DFT results

C₈H₆BrNO₃ (P1̄) by r²SCAN+rVV10 → average Bader volume of C 9.6 Å³, average Bader volume of H 5.6 Å³, average Bader volume of O 16.3 Å³, average Bader volume of N 7.0 Å³, average Bader volume of Br 33.8 Å³
Sc3Cu4Sn4 (Immm) by r2SCAN meta-GGA → volume-normalized absorption cross section of a small nanosphere in water (400–700 nm) 13 μm²/μm³, volume-normalized absorption cross section of a small nanosphere in water (700–1350 nm) 4.5 μm²/μm³
Ba₂TiOF₆ (Cc) by r2SCAN meta-GGA → average Bader volume of Ba 23.1 Å³, average Bader volume of Ti 6.7 Å³, average Bader volume of O 13.7 Å³, average Bader volume of F 14.5 Å³
TaO(PO4) (Pnma) by r2SCAN meta-GGA → shear modulus G 65.0 GPa, modulus of elasticity in tension 172 GPa, Poisson's ratio ν 0.32, crystallographic density Dx 4.75 g/cc, bulk modulus (K) 161 GPa, universal elastic anisotropy index 0.28
Mg₄PdPt₃ (R3̄m) by r2SCAN meta-GGA → ωp 6.27 eV, Fermi velocity vF (rms) 7.98 ×10⁵ m/s, ρ·λ 10.7 ×10⁻¹⁶ Ω m², minimum plasma frequency 6.10 eV, ωp,max 6.36 eV, ρλ product along the best axis 10.5 ×10⁻¹⁶ Ω m²
LaTeF (P6₃/mmc) by r2SCAN meta-GGA → K0 73 GPa
Ni₂Rh₃Ir₂ (P1̄) by r2SCAN meta-GGA → second-order elastic constant C45 22.5 GPa, second-order elastic constant C46 13.9 GPa, second-order elastic constant C56 11.9 GPa
MoSeS₃Cl (P1̄) by r²SCAN+rVV10 → average Bader volume of Mo 12.0 Å³, average Bader volume of Se 23.6 Å³, average Bader volume of S 23.3 Å³, average Bader volume of Cl 28.5 Å³
C12H19Cl3N2O (P1) by r²SCAN+rVV10 → electron density-of-states effective mass 11 m_0, effective conduction band density of states (300 K) 9.4e+20 cm⁻³, energy separation between the two lowest conduction bands 0.09 eV, effective hole mass 10 m_0, hole DOS mass mdh 6.6 m_0, VB effective density of states at 300 K 4.2e+20 cm⁻³
RbHgSiTe₃ (C2/m) by r²SCAN+rVV10 → Vzz(Rb) 2.28 ×10²¹ V/m², ηQ(Rb) 0.52, Rb quadrupolar coupling magnitude 7.36 MHz, Rb NQR frequency ν_NQR (highest line) 3.84 MHz, Vzz(Si) -2.80 ×10²¹ V/m², ηQ(Si) 0.13
PtInGa (P6̄2m) by r2SCAN meta-GGA → orbital-resolved DOS at EF for Pt 5d (eV⁻¹ per Pt atom) 0.26, orbital-resolved DOS at EF for In 5s (eV⁻¹ per In atom) 0.12, orbital-resolved DOS at EF for In 5p (eV⁻¹ per In atom) 0.23, orbital-resolved DOS at EF for Ga 4s (eV⁻¹ per Ga atom) 0.15, orbital-resolved DOS at EF for Ga 4p (eV⁻¹ per Ga atom) 0.33
Sr₃In₃Al₂ (C2/m) by r2SCAN meta-GGA → ωp 3.44 eV, Fermi velocity vF (rms) 5.59 ×10⁵ m/s, ρ·λ 24.8 ×10⁻¹⁶ Ω m², minimum plasma frequency 3.04 eV, ωp,max 3.97 eV, ρλ product along the best axis 19.8 ×10⁻¹⁶ Ω m²
Hf₂PtP₂ (P6₃/mmc) by r2SCAN meta-GGA → reflectance at 450 nm 49 %, reflectance at 550 nm 50 %, reflectance at 633 nm 52 %, reflectance at 650 nm 52 %
Mg₂ZrCo₉ (R3̄m) by r2SCAN meta-GGA → local magnetic moment on Mg -0.10 μB, local magnetic moment on Zr -0.46 μB
Y₂Pt₂BiSb (Pm), antimony-121 Mössbauer spectra by r2SCAN meta-GGA → ⟨δ⟩ relative to InSb 1.42 mm/s
ordered PbZr₀.₂₅Ti₀.₇₅O₃ (I4mm) by r2SCAN meta-GGA → second-order elastic constant C11 231 GPa, second-order elastic constant C12 94.2 GPa, second-order elastic constant C13 73.2 GPa, second-order elastic constant C33 55.2 GPa, second-order elastic constant C44 46.2 GPa, second-order elastic constant C66 94.1 GPa
GaTi₂V₂Se₈ (Imm2) by r2SCAN meta-GGA → Vzz(Ga) 1.25 ×10²¹ V/m², ηQ(Ga) 0.82, Ga quadrupolar coupling magnitude 5.16 MHz, Ga NQR frequency ν_NQR (highest line) 2.85 MHz, Vzz(Ti) -1.97 ×10²¹ V/m², ηQ(Ti) 0.31
In2CrVO6 (R3) by HSE06 hybrid DFT → maximum magnitude of the atomic-sphere moment μ(Cr) 2.49 μB, maximum magnitude of the atomic-sphere moment μ(V) 1.55 μB
BaMgO₂ (Cmcm) by r2SCAN meta-GGA → Pugh ratio (K/G) 2.08, vl 5.50 km/s, transverse acoustic velocity 2.98 km/s, mean sound velocity vm 3.32 km/s, θD 395 K, κ_min 1.0 W m⁻¹ K⁻¹
SrPd5P3 (Cmcm) by r2SCAN meta-GGA → electronic DOS at the Fermi energy 0.35 per eV per atom
RhSnF₆ (P1̄) by r2SCAN meta-GGA → Weiss temperature θW 0.86 K
Pd₂AgAu₃ (P4/mmm) by r2SCAN meta-GGA → ρλ product along the least favorable axis 15.0 ×10⁻¹⁶ Ω m²
Mo2N3 (Cm) by r2SCAN meta-GGA → percentage of solar radiation absorbed by an opaque slab 56 %, luminous transmittance T_lum for a 10 nm thin film 26 %, bandwidth of hyperbolic dispersion 0.00 eV, average interband contribution to Im(ε) in the 800–2500 nm range 8.3
Ag₂CrF₇ (C2/c) by HSE06 hybrid DFT → calculated Eg^dir 0.66 eV